Simulation summary

PtCoCu2Al4 [I4/mmm] by HSE06 (remark: doubtful: it includes the strain energy of another functional's geometry) → PtCu3Al4–PtCo3Al4 mixing energy (Im-3m endmembers as reference) 75.44 meV per atom